Q: What does optB88-vdW on rev-vdW-DF2 geometries give for an ordered monolayer of the carboxylic acid C3H6O2 (R-COOH → RCOO* + ½ H2, R = ethyl) on pristine (100) facet of Cu (packing density 5.26 molecules/nm², 2 per supercell) (remark: this kind of calculation missed its lab check; such changes were mostly too negative; noisy by about 0.05 eV)?
A: The change in work function after coating (Δφ) is -0.79 eV.